DFT results

TiCo$_2$Al (space group P4/mmm) by LDA => density of states within about 0.2 eV of the Fermi level 0.653 states/eV per atom, mean Fermi velocity 2.914 10⁵ m/s
PdNiSi2 (space group P21), -2.25% uniaxial strain along [001] by TPSS => density of states within about 0.2 eV of the Fermi level 0.313 states/eV per atom
YZn$_5$ (space group P6/mmm) by PBE (remark: doubtful) => density of states within about 0.2 eV of the Fermi level 0.346 states/eV per atom
MoRu (space group P4/mmm) by r2SCAN => density of states within about 0.2 eV of the Fermi level 1.006 states/eV per atom, mean Fermi velocity 6.261 10⁵ m/s
TiWO$_5$ (space group Amm2), (001) plane strained biaxially by -1.2% by r2SCAN (remark: doubtful) => density of states within about 0.2 eV of the Fermi level 0.056 states/eV per atom
ordered Sn$_{0.5}$Ge$_{0.5}$Te$_2$ (space group P$\bar{3}$m1) by LDA (VWN) (remark: doubtful) => density of states within about 0.2 eV of the Fermi level 0.731 states/eV per atom
VHfS2Se2, sheet by PBE (remark: doubtful) => density of states within about 0.2 eV of the Fermi level 0.471 states/eV per atom
CrPtTe$_4$ (space group P2/m), at 4 GPa by r2SCAN => density of states within about 0.2 eV of the Fermi level 0.312 states/eV per atom, spin polarisation near the Fermi level 3.65 %, largest spin moment on one atom 3.022 μB
Si5C (space group I-4m2), +2% uniaxial strain along [001], other dimensions held by PBEsol => density of states within about 0.2 eV of the Fermi level 0.072 states/eV per atom
Sr2RuO2S2 (space group I4/mmm), -0.75% biaxial strain in the (110) plane by PBEsol => density of states within about 0.2 eV of the Fermi level 0.544 states/eV per atom, spin polarisation near the Fermi level -23.34 %, largest spin moment on one atom 1.105 μB, energy relative to the unstrained cell 1.367 meV/atom, mean in-plane stress, positive in tension -1.530 GPa
PdRu$_3$Si$_4$ (space group Amm2) by PBEsol => density of states within about 0.2 eV of the Fermi level 0.472 states/eV per atom
ordered Ta$_{0.5}$Nb$_{0.5}$P (space group Pmm2), -1% uniaxial deformation along [100] by r2SCAN => density of states within about 0.2 eV of the Fermi level 0.152 states/eV per atom
Hf$_3$CN$_2$ (space group Immm) by PBE => density of states within about 0.2 eV of the Fermi level 0.260 states/eV per atom, Drude plasma energy (mean over directions) 7.107 eV, resistivity times mean free path, ρλ (mean over directions) 9.484 10⁻¹⁶ Ω m²
Ca$_2$Pd$_2$Ge (space group Fdd2), (100) plane strained biaxially by +1% by PBEsol => density of states within about 0.2 eV of the Fermi level 0.347 states/eV per atom, energy relative to the unstrained cell 1.079 meV/atom, mean in-plane stress, positive in tension 0.869 GPa
CoAl$_3$ (space group Pm$\bar{3}$m), -2.4% uniaxial deformation along [111] by LDA => density of states within about 0.2 eV of the Fermi level 0.379 states/eV per atom, energy relative to the unstrained cell 5.011 meV/atom, uniaxial stress, positive in tension -5.383 GPa
CdSnSbBi (space group Pmm2), (100) plane strained biaxially by -3% by LDA => density of states within about 0.2 eV of the Fermi level 0.458 states/eV per atom, mean Fermi velocity 6.968 10⁵ m/s
Heusler TiZr$_2$Al, at the lattice parameters of HfZr$_2$Al by PBE (remark: doubtful) => density of states within about 0.2 eV of the Fermi level 1.145 states/eV per atom, mean Fermi velocity 2.163 10⁵ m/s, largest spin moment on one atom 1.228 μB
TiTaCoAl3 (space group Amm2) by PBE => density of states within about 0.2 eV of the Fermi level 0.722 states/eV per atom, spin polarisation near the Fermi level -22.26 %, largest spin moment on one atom 0.707 μB
In2SbBi (space group P4mm) by PBE+D3(BJ) => density of states within about 0.2 eV of the Fermi level 0.256 states/eV per atom, mean Fermi velocity 6.631 10⁵ m/s
rock-salt LaTe (space group Fm-3m) by r2SCAN => density of states within about 0.2 eV of the Fermi level 0.675 states/eV per atom, mean Fermi velocity 6.702 10⁵ m/s
La3Si2 (space group P4/mbm), at 4 GPa by RPBE => density of states within about 0.2 eV of the Fermi level 1.114 states/eV per atom
SrGa2Sn2 (space group Imm2) by PBE => density of states within about 0.2 eV of the Fermi level 0.406 states/eV per atom
CoNiAu2Sn4 (space group P2/m), +2% biaxial strain in the (100) plane by r2SCAN => density of states within about 0.2 eV of the Fermi level 0.472 states/eV per atom, energy relative to the unstrained cell 8.748 meV/atom, mean in-plane stress, positive in tension 3.630 GPa
TiAl3-type TaGa$_3$, at 9 GPa by r2SCAN => density of states within about 0.2 eV of the Fermi level 0.133 states/eV per atom